PBEsol + spin-orbit coupling gives rock-salt ScBi [Fm-3m] a temperature coefficient of resistivity at room temperature of 0.36 % per K, a ρ(77 K) of 3.6 uOhm cm, a ρ_wire (8 nm, 300 K, best of three axes) of 55 uOhm cm, a current-weighted MFP at room temperature of 17 nm, a τ_Drude (300 K) of 28 fs and an electronic heat conductivity λ_e at room temperature by the Wiedemann–Franz–Lorenz law of 33 W/(m·K).
r2SCAN predicts that alpha-Cu2P2O7 [C2/c] (remark: without LO-TO splitting) has a maximum zone-center phonon frequency (no LO-TO splitting) of 1190 cm^-1.
r2SCAN and HSE06 gives BaCu2(TeO3)2Cl2 [P2_1] a single-crystal elastic constant C46 of -0.3 GPa.
HSE06 + spin-orbit coupling predicts that conduction electrons in ZnSeO4 [Cmcm] has a thermopower at room temperature for a doping level of 1e+18 cm⁻³ of -373 μV K⁻¹, a thermopower at room temperature for a doping level of 1e+19 cm⁻³ of -185 μV K⁻¹ and a thermopower at room temperature for a doping level of 1e+20 cm⁻³ of -55 μV K⁻¹.
r2SCAN predicts that LaMgAuP2 [P3m1] (300 K) has an upper cut-off frequency enclosing 50% of the integrated spectral thermal conductivity κ(ω) of 30 cm^-1 and an upper cut-off frequency enclosing 90% of the integrated spectral thermal conductivity κ(ω) of 171 cm^-1.
r2SCAN predicts that Li3GdSb2 [P-3m1] has a first moment of the normalized phonon density of states of 200 cm^-1, a Θ_D from the first moment of the phonon DOS of 383 K, a largest gap in the vibrational density of states (VDOS) of 53 cm^-1, a zero-point energy of 37.2 meV atom⁻¹ and a specific heat at constant volume at 298 K of 0.322 J/(g K).
r2SCAN and PBEsol predicts that GdScS3 [Pnma] has a wavenumber of the highest-lying longitudinal polar phonon of 377 cm^-1.
r2SCAN gives CdZnS2 [Pmn21] (remark: signs depend on the cell's orientation) a linear electro-optic coefficient r33 of 2.46 pm/V, a linear electro-optic coefficient r13 of -1.33 pm/V, a linear electro-optic coefficient r23 of -1.26 pm/V, a linear electro-optic coefficient r51 of -1.22 pm/V and a linear electro-optic coefficient r42 of -1.12 pm/V.
r2SCAN+rVV10 predicts that fluorite-type SrCl2 (300 K) has an upper cut-off frequency enclosing 50% of the integrated spectral thermal conductivity κ(ω) of 68 cm^-1 and an upper cut-off frequency enclosing 90% of the integrated spectral thermal conductivity κ(ω) of 156 cm^-1.
r2SCAN predicts that Cu2ZnSnS4 [I-42m] (at 600 K) has a median phonon MFP for thermal transport of 73 nm, a median group velocity v_g of the heat carriers of 2.5 km s⁻¹ and a median τ of heat-carrying phonons of 27 ps.
r2SCAN + spin-orbit coupling predicts that hole-type charge carriers in Na3TaF8 [C2/c] (remark: The holes are so heavy that they may hop rather than move in bands, which the calculation assumes) has a thermopower at 900 K for a doping level of 1e+18 cm⁻³ of 850 μV K⁻¹, a thermopower at 900 K for a doping level of 1e+19 cm⁻³ of 652 μV K⁻¹, a thermopower at 900 K for a doping level of 1e+20 cm⁻³ of 454 μV K⁻¹ and a thermopower at 900 K for a doping level of 1e+21 cm⁻³ of 254 μV K⁻¹.
r2SCAN+rVV10 gives Zr3TiS8 [R-3m] (300 K) a lattice thermal conductivity along the a axis within a single 100 nm grain of 4.3 W/(m·K), a lattice thermal conductivity along the b axis within a single 100 nm grain of 4.3 W/(m·K) and a grain-interior phonon thermal conductivity parallel to c at 100 nm grain size of 0.94 W/(m·K).